HSE06 run on ordered AlAs0.2Sb0.8 in I-4, #82, tellurium dopant on an antimony site, on 1 of 16 sublattice sites finished: computed gap between filled and empty levels = 0.000 eV